First-principles data

| compound | space group | system | functional | remark | result |
|---|---|---|---|---|---|
| Ag2Rh3Sb | P-3m1 | - | DFT-r2SCAN | - | lowest zone-center optical phonon frequency (negative if imaginary) 78.61 cm⁻¹ |
| SnCsH | Ama2 | +0.75% shear strain between [010] and [100] | DFT (LDA) | - | lowest zone-center optical phonon frequency (negative if imaginary) 44.55 cm⁻¹ |
| HfIrCu | Cmcm | -1.5% biaxial strain in the (010) plane | PET-MAD-S 1.6 (machine-learned potential) | - | lowest zone-center optical phonon frequency (negative if imaginary) 87.08 cm⁻¹ |
| AlAg2 | Cmmm | - | EAM (force field) | doubtful: it relaxed to a cell whose proportions differ from the given one's by over 8% | lowest zone-center optical phonon frequency (negative if imaginary) 97.20 cm⁻¹ |
| Ga4N3P | P-43m | - | DFT-r2SCAN | - | lowest zone-center optical phonon frequency (negative if imaginary) 157.9 cm⁻¹; lattice thermal conductivity at 300 K, averaged over x, y and z 53.95 W/mK; average κL at 300 K (isotopically pure) 57.31 W/mK |
| ordered Si0.5Sn0.5 | P63mc | at 2 GPa | DFT-PBEsol | - | lowest zone-center optical phonon frequency (negative if imaginary) 39.49 cm⁻¹; lattice thermal conductivity at 300 K, averaged over x, y and z 52.99 W/mK; lattice thermal conductivity perpendicular to the c axis at 300 K 55.43 W/mK; κL along the c axis at 300 K 48.12 W/mK; average κL at 300 K (isotopically pure) 61.50 W/mK |
| Li2Rb2TeSe | Imma | - | DFT-PBEsol | - | lowest zone-center optical phonon frequency (negative if imaginary) 55.21 cm⁻¹; mean clamped-ion dielectric constant 4.415; static refractive index n(0) averaged over directions 2.101 |
| ScAgSe2 | I-42d | on the lattice of AgInSe2 | PET-MAD-S 1.6 (machine-learned potential) | - | lowest zone-center optical phonon frequency (negative if imaginary) 16.86 cm⁻¹ |
| In2CuPSe2 | I-4m2 | - | DFT-PBEsol | - | lowest zone-center optical phonon frequency (negative if imaginary) 48.88 cm⁻¹; lattice thermal conductivity at 300 K, averaged over x, y and z 11.18 W/mK; lattice thermal conductivity perpendicular to the c axis at 300 K 11.91 W/mK; average κL at 300 K (isotopically pure) 11.27 W/mK |
| Mn6SSe2Te3 | Pm | on the lattice of Mg6SSe2Te3 | DFT-r2SCAN | - | lowest zone-center optical phonon frequency (negative if imaginary) 36.98 cm⁻¹ |
| GaKTe2 | I-42d | - | DFT-PBEsol | - | lowest zone-center optical phonon frequency (negative if imaginary) 29.67 cm⁻¹ |
| SnPb3SeTe3 | P4/mmm | - | GAM | - | lowest zone-center optical phonon frequency (negative if imaginary) -74.13 cm⁻¹ |